First-principles data

## orthorhombic GaGeTe3 [Cmc21]
r²SCAN+rVV10 results
D(EF): 0.46 per eV per atom

## trigonal LiMgScBr6 [P-31c]
r²SCAN+rVV10 results
average volume per atom: 26.2 Å³/atom

## orthorhombic Rh6Zn5Sb [Immm]
r2SCAN results
intraband plasma frequency: 5.13 eV
RMS Fermi velocity: 6.82 ×10⁵ m/s
ρλ: 13.6 ×10⁻¹⁶ Ω m²
minimum unscreened plasma frequency: 4.77 eV
maximum plasma energy ħω_p: 5.34 eV
ρλ product along the best axis: 12.7 ×10⁻¹⁶ Ω m²

## orthorhombic La2CuScS5 [Pnma]
r2SCAN results
effective mass of holes in the b direction: 1.1 m_e
effective mass of holes in the c direction: 2.6 m_e
hole mass along the a-axis: 4.9 m_e

## tetragonal PaUO4 [P4/mmm]
r²SCAN+U results
distance between the nearest protactinium and oxygen atoms: 2.33 angstrom
distance between the nearest uranium and oxygen atoms: 2.41 angstrom

## triclinic CuGe12Si16P3 [P1]
r2SCAN results
stiffness matrix element C24: 6.7 GPa
stiffness matrix element C25: -5.5 GPa
stiffness matrix element C26: 0.7 GPa
stiffness matrix element C34: -5.0 GPa
stiffness matrix element C35: 8.2 GPa
stiffness matrix element C36: 11.5 GPa

## FeTiRuO6 [P-31c]
r²SCAN+U results
spin splitting between the valence band edges: 0.62 eV
energy of the other spin channel's band edge above the conduction band minimum: 0.85 eV

## tetragonal Ag2InBSe4 [I-4]
GW (G0W0 from r²SCAN) results
calculated minimum vertical gap between the valence and conduction bands: 1.66 eV
Z(VBM): 0.76
quasiparticle weight at the conduction band minimum: 0.79
calculated band-gap energy (incl. SOC): 1.55 eV
calculated lowest direct energy gap with spin–orbit effects: 1.61 eV

## tetragonal Ni2CuZn [P4/mmm]
r2SCAN results
bare intraband plasma frequency ħω_p: 4.63 eV
position of the lowest plasmon resonance: 14.31 eV
localized surface plasmon resonance quality factor −ε1/ε2 at 633 nm: 0.39
solar absorptance of an opaque sample: 37 %
VLT (10 nm film): 27 %
width of the hyperbolic frequency range: 0.00 eV

## tetragonal CaMnFeP2 [I-4m2]
r2SCAN results
Ca-3d N(EF) per eV per Ca atom: 0.11
Mn-3d N(EF) per eV per Mn atom: 0.20
Fe-3d N(EF) per eV per Fe atom: 0.82
P-3p N(EF) per eV per P atom: 0.058

## tetragonal TiCrAl6 [P4/mmm]
r2SCAN results
enthalpy of formation: -0.28 eV/atom

## hexagonal BaSrGa2Ge2 [P63/mmc]
r2SCAN results
imaginary part of the interband dielectric function at 3 eV: 14
imaginary part of the interband dielectric function at 5 eV: 6.4